Computed values

Pd₂Si (space group P-62m) by r2SCAN + Boltzmann transport with electron-phonon scattering (remark: this method missed its lab check; the phonons aren't converged) → phonon-limited resistivity at 295 K (along a) 24.6 μΩ cm, phonon-limited resistivity at 295 K (along c) 18.2 μΩ cm, phonon-limited resistivity at 295 K (from the conductivity's mean over directions) 22.0 μΩ cm, electron mean free path at 295 K, as ρλ over the phonon-limited resistivity 8.55 nm
CrB-type TaB, cell edges c, a, b in order of increasing length by PBEsol + Boltzmann transport with electron-phonon scattering (remark: the same calculation in r2SCAN missed its lab check) → phonon-limited resistivity at 295 K (along a) 10.8 μΩ cm, phonon-limited resistivity at 295 K (along b) 7.63 μΩ cm, phonon-limited resistivity at 295 K (along c) 7.29 μΩ cm, phonon-limited resistivity at 295 K (from the conductivity's mean over directions) 8.32 μΩ cm, electron mean free path at 295 K, as ρλ over the phonon-limited resistivity 17.0 nm